formula	symmetry	method	result
HgFeCl2	#12	r2SCAN+U+rVV10	hole density-of-states effective mass 2.6 m0; effective density of states at the valence band edge at 300 K 1e+20 per cm³; energy offset ΔE to the next same-spin valence band 0.00 eV
CuSe2Cl	P21/c	r2SCAN+rVV10	hole density-of-states effective mass 3.3 m0; effective density of states at the valence band edge at 300 K 1.5e+20 per cm³; energy offset between the first and second valence bands 0.00 eV
MnSbO2At	#11	r2SCAN+rVV10	hole density-of-states effective mass 2.1 m0; effective density of states at the valence band edge at 300 K 7.7e+19 per cm³; energy offset ΔE to the next same-spin valence band 0.19 eV
BiSe2 (bismuth diselenide)	#12	r2SCAN+rVV10	hole density-of-states effective mass 1.4 m0; effective density of states at the valence band edge at 300 K 4.1e+19 per cm³; energy offset between the first and second valence bands 0.42 eV
PoS (polonium sulfide)	#1	r2SCAN+rVV10	hole density-of-states effective mass 2.1 m0; effective density of states at the valence band edge at 300 K 7.7e+19 per cm³; energy offset between the first and second valence bands 0.09 eV
NaAu2PSe4	#23	r2SCAN+rVV10	hole density-of-states effective mass 0.74 m0; effective density of states at the valence band edge at 300 K 1.6e+19 per cm³; energy offset between the first and second valence bands 0.31 eV
YVSeS3	#2	r2SCAN+rVV10	hole density-of-states effective mass 3.4 m0; effective density of states at the valence band edge at 300 K 1.6e+20 per cm³; energy offset between the first and second valence bands 0.26 eV
BiPaSe4	#10	r2SCAN+rVV10	hole density-of-states effective mass 1.5 m0; effective density of states at the valence band edge at 300 K 4.4e+19 per cm³; energy offset between the first and second valence bands 0.36 eV
C3H8O6P2Zn	#14	r2SCAN+rVV10	hole density-of-states effective mass 4.9 m0; effective density of states at the valence band edge at 300 K 2.8e+20 per cm³; energy offset between the first and second valence bands 0.00 eV
BiAtCl2	#12	r2SCAN+rVV10	hole density-of-states effective mass 2.5 m0; effective density of states at the valence band edge at 300 K 9.8e+19 per cm³; energy offset between the first and second valence bands 0.00 eV
CuP4Se3Cl	P21/c	r2SCAN+rVV10	hole density-of-states effective mass 3.6 m0; effective density of states at the valence band edge at 300 K 1.7e+20 per cm³; energy offset between the first and second valence bands 0.00 eV
ScInCl6	#5	r2SCAN+rVV10	hole density-of-states effective mass 4.3 m0; effective density of states at the valence band edge at 300 K 2.3e+20 per cm³; energy offset between the first and second valence bands 0.06 eV
RuBrCl5	#15	r2SCAN+rVV10	hole density-of-states effective mass 5.5 m0; effective density of states at the valence band edge at 300 K 3.2e+20 per cm³; energy offset ΔE to the next same-spin valence band 0.00 eV
SnGe2Se3	P21/m	r2SCAN+rVV10	hole density-of-states effective mass 0.45 m0; effective density of states at the valence band edge at 300 K 7.5e+18 per cm³; energy offset between the first and second valence bands 0.32 eV
BiSbCl	#12	r2SCAN+rVV10	hole density-of-states effective mass 0.44 m0; effective density of states at the valence band edge at 300 K 7.4e+18 per cm³; energy offset between the first and second valence bands 0.16 eV
Mn(OH)Cl	#62	r2SCAN+U+rVV10	hole density-of-states effective mass 13 m0; effective density of states at the valence band edge at 300 K 1.2e+21 per cm³; energy offset ΔE to the next same-spin valence band 0.00 eV
CaSn2O3	#62	r2SCAN+rVV10	hole density-of-states effective mass 2.7 m0; effective density of states at the valence band edge at 300 K 1.1e+20 per cm³; energy offset between the first and second valence bands 0.15 eV
C4H14Br4N2Pd	#14	r2SCAN+rVV10	hole density-of-states effective mass 6.6 m0; effective density of states at the valence band edge at 300 K 4.3e+20 per cm³; energy offset between the first and second valence bands 0.03 eV
Sn2TeSe6	#12	r2SCAN+rVV10	hole density-of-states effective mass 1.1 m0; effective density of states at the valence band edge at 300 K 2.8e+19 per cm³; energy offset between the first and second valence bands 0.58 eV
Ca(H2PO2)2 (calcium phosphinate)	#15	r2SCAN+rVV10	hole density-of-states effective mass 3.8 m0; effective density of states at the valence band edge at 300 K 1.9e+20 per cm³; energy offset between the first and second valence bands 0.14 eV
SmYS2Br2	Pmm2	r2SCAN+rVV10	hole density-of-states effective mass 1.6 m0; effective density of states at the valence band edge at 300 K 5.2e+19 per cm³; energy offset between the first and second valence bands 0.07 eV
AuAsTe2	#3	r2SCAN+rVV10	hole density-of-states effective mass 0.44 m0; effective density of states at the valence band edge at 300 K 7.2e+18 per cm³; energy offset between the first and second valence bands 0.71 eV
Sn2SeS	Pmn21	r2SCAN+rVV10	hole density-of-states effective mass 1.2 m0; effective density of states at the valence band edge at 300 K 3.5e+19 per cm³; energy offset between the first and second valence bands 0.00 eV
C4H16I4N2O2Sn	#14	r2SCAN+rVV10	hole density-of-states effective mass 0.26 m0; effective density of states at the valence band edge at 300 K 3.3e+18 per cm³; energy offset between the first and second valence bands 0.91 eV